{"compound": "cubic BN", "system": "As_N defect, zero net charge", "method": "DFT-HSE06", "on-site force constant of As (in any direction) [eV/Å²]": 51.9}